Calculated properties

Q: What does PET-MAD-S 1.6 (machine-learned potential) give for a (11-20)-oriented surface of rhombohedral hafnium zirconium vanadium nitride (Hf2ZrVN4) (space group R3m, No. 160) (7.9 Å film)?
A: The γ_surf is 2.68 J/m^2.

Task: estimate the PBEsol result for a (100)-oriented surface of tetragonal scandium nickel aluminum nitride (ScNiAlN) (space group P4/nmm, No. 129) (6.6 Å film).
Answer: γ_surf 1.75 J/m^2

Task: estimate the vdW-DF3-opt1 result for a (11-20)-oriented surface of rhombohedral indium selenide (In3Se) (space group R-3m, No. 166) (9.8 Å film) (remark: doubtful: it includes the strain energy of another functional's geometry).
Answer: γ_surf 0.48 J/m^2

Q: What does PET-OMat-S (machine-learned potential) give for a (001)-oriented surface of monoclinic RhPt2Pd8 intermetallic (space group C2/m, No. 12) (11.8 Å film)?
A: The γ_surf is 1.78 J/m^2.

Task: estimate the PBEsol result for a (100)-oriented surface of tetragonal TaMo intermetallic (space group P4/nmm, No. 129) (8.0 Å film).
Answer: γ_surf 3.57 J/m^2

Task: estimate the PET-MAD-S 1.6 (machine-learned potential) result for a (11-20)-oriented surface of rhombohedral barium strontium fluoride (BaSrF2) (space group R-3m, No. 166) (4.4 Å film).
Answer: γ_surf 0.39 J/m^2

Task: estimate the r2SCAN result for a (100)-oriented surface of tetragonal lanthanum iridium platinum silicide (LaIrPtSi2) (space group P4/nmm, No. 129) (4.2 Å film).
Answer: γ_surf 1.62 J/m^2

Q: What does HSE06 give for the (010) surface of In2GaP2As (space group Cm) (4.1 Å film)?
A: The γ_surf is 0.51 J/m^2.

Task: estimate the HSE06 result for a (11-20)-oriented surface of rhombohedral BaRh2Zn intermetallic (space group R3m, No. 160) (6.6 Å film) (remark: doubtful: it includes the strain energy of another functional's geometry).
Answer: γ_surf 1.10 J/m^2

Task: estimate the PET-OMAD-S (machine-learned potential) result for a (010)-oriented surface of monoclinic Zr2RhAu6 intermetallic (space group C2/m, No. 12) (3.8 Å film).
Answer: γ_surf 1.60 J/m^2

Q: What does PBEsol give for a (110)-oriented surface of tetragonal RuRhPt2Al4 intermetallic (space group P4mm, No. 99) (10.9 Å film)?
A: The γ_surf is 1.69 J/m^2.

Task: estimate the PET-MAD-S 1.6 (machine-learned potential) result for the (111) surface of UGe3 (space group Pm-3m) (4.8 Å film).
Answer: γ_surf 1.19 J/m^2

Q: What does SG4 give for the (001) surface of La2Au (space group Pnma) (14.1 Å film) (remark: doubtful: it includes the strain energy of another functional's geometry)?
A: The γ_surf is 0.90 J/m^2.

Task: estimate the PET-OMat-S (machine-learned potential) result for a (100)-oriented surface of tetragonal FeIrPt6 intermetallic (space group I4/mmm, No. 139) (9.6 Å film).
Answer: γ_surf 2.11 J/m^2

Q: What does r2SCAN+rVV10 give for a scheelite-type LiScF4(001) slab (7.5 Å film)?
A: The γ_surf is 0.67 J/m^2.

Q: What does vdW-DF-cx give for the (0001) surface of NiGeO3 (space group R-3) (9.1 Å film) (remark: doubtful: it includes the strain energy of another functional's geometry)?
A: The γ_surf is 1.19 J/m^2.